Calculated properties

Task: estimate the HSE06 result for the (001) surface plane of KTlCl4 (potassium thallium chloride) (I41/a) (film 11.3 angstroms in thickness).
Answer: E_vac − E_VBM 8.7 eV

Q: What does vdW-DF2 give for an orthorhombic silver indium disulfide(100) slab (film 3.5 angstroms in thickness)?
A: The E_vac − E_VBM is 6.1 eV.

Q: What does LDA give for a sheet of CrClBr2 (C2/m) (2 layers)?
A: The E_vac − E_VBM is 6.3 eV.

Task: estimate the sX-LDA result for the (010) surface of AgIn2Te3I (Cm) (11.1 Å film).
Answer: E_vac − E_VBM 5.5 eV

Q: What does r2SCAN give for a 2D sheet of HfZrSnS6 (hafnium zirconium tin sulfide)?
A: The E_vac − E_VBM is 7.0 eV.

Q: What does HISS give for a 2D sheet of SnTeS4?
A: The E_vac − E_VBM is 6.6 eV.

Q: What does HISS give for the (001) surface of monoclinic GeO2 (P21/c) (7.0 Å film)?
A: The E_vac − E_VBM is 9.7 eV.

Task: estimate the r2SCAN result for a (11-20)-cut slab of YTlGeBr6 (about 14 Å thick, orientation given in the ordered crystal's axes, with iodine in place of the outermost bromine).
Answer: E_vac − E_VBM 6.7 eV

Q: What does rVV10 give for a 2D sheet of CuSe2Cl (P21/c) (N = 3 layers)?
A: The E_vac − E_VBM is 5.7 eV.

Q: What does LDA give for the (001) surface plane of LiBaGaP2 (lithium barium gallium phosphide) (C2/m) (film 8.3 angstroms in thickness)?
A: The E_vac − E_VBM is 3.4 eV.

Task: estimate the mTASK result for a CuAlSeTe(010) slab (Cc) (film 16.3 angstroms in thickness).
Answer: E_vac − E_VBM 5.1 eV

Task: estimate the HSE12 result for the (100) surface plane of ZrTiO4 (zirconium titanate) (P-421m) (film 4.7 angstroms in thickness).
Answer: E_vac − E_VBM 9.2 eV

Q: What does BEEF-vdW give for the (11-20) surface plane of SrNiH6 (strontium nickel hydride) (R-3m) (film 11.6 angstroms in thickness)?
A: The E_vac − E_VBM is 5.9 eV.

Q: What does PBEsol give for the (100) surface of In3Al2P4As (C2) (4.5 Å film)?
A: The E_vac − E_VBM is 5.4 eV.

Task: estimate the vdW-DF3-opt2 result for the (100) surface plane of GaAl4As5 (gallium aluminum arsenide) (I-4m2) (film 6.0 angstroms in thickness).
Answer: E_vac − E_VBM 5.5 eV

Q: What does LDA give for a sheet of PdSnS4 (P2/m) (1 layer)?
A: The E_vac − E_VBM is 6.4 eV.